compound & system & method & remark & result \\
\hline
bare Cu(111) & ordered monolayer of the thiol C10H5F17S (R-SH → RS* + ½ H2, R = 1H,1H,2H,2H-perfluorodecyl) & optB88-vdW on rev-vdW-DF2 geometries & this kind of calculation missed its lab check; without the metal adatoms that real thiolates bind & surface density that minimises the energy per adsorbed molecule (2.6, 3.04 and 3.64 compared) 3.04 molecules/nm² \\
clean Cu$_{2}$O(111) surface & ordered monolayer of the phosphonic acid C11H25O4P (R-PO(OH)2 → RPO3H* + H*, R = 11-hydroxyundecyl, H* on a surface anion) & r2SCAN+rVV10 on rev-vdW-DF2 geometries & this kind of calculation missed its lab check; a non-stoichiometric surface may be more stable; at one density or more, not every molecule is bonded to the surface; at one density or more, protons moved, so the layer isn't quite the equation's product; at one density or more, includes a rearrangement of the surface & molecular surface concentration (3.23 or 4.84, whichever has the lower energy per molecule) 3.23 molecules/nm² \\